Computed values

[HSE06 (partly with r2SCAN force constants) + T-matrix and Boltzmann transport] zinc blende Ge0.5Si0.5, substitutional S impurity at the Ge site, ordered model, charge q = 0 (remark: the same calculation in r2SCAN missed its lab check; rough, as its electronic state depends on the k-points; the real, disordered material conducts heat much less well; rough, as a distortion around the defect is nearly unstable; the force constants are rough): defect density required to reduce the lattice thermal conductivity by 10% at 300 K = 3.2e+17 per cm³, defect density required to reduce the lattice thermal conductivity by 50% at 300 K = 8.6e+18 per cm³